* Li4Ti2SiGeO10 (space group P-4m2): r2SCAN average electron effective mass 2.46 m₀
* NbTi4CrN6 (space group P-3m1), +1% [0001] uniaxial strain: PET-OMat-S (machine-learned potential) average volume per atom 9.7 Å3/atom
* LiBaMn2F11 (space group I4/mcm): r2SCAN largest local magnetic moment (spin contribution) 2.790 μ_B
* ordered Sn0.5Si0.5C (space group P3m1): MACE-MPA-0 (machine-learned potential) formation energy from the elements 0.86 eV per atom